amorphous InGaZnO4 (cooled at 270 K/ps), In atom (bonded to 6 O; 3.46 Å from the defect) at interstitial H (charge -1; as H on metal; nearest metals Zn at 1.7 Å, Zn at 1.7 Å, Zn at 2.4 Å, Zn at 2.5 Å and Zn at 3.0 Å) / r²SCAN (remark: not checked against measurements; a learned potential made the glass; usually not the lowest form at this charge; without the cell's charged background, about 0.2 eV higher per unit of positive charge; with the core hole its sign may differ) / In 1s BE shift (initial state only) vs. mean In BE of the defect-free film -0.63 eV / ΔEB(In 1s, initial state) with respect to the same site in the defect-free cell -0.65 eV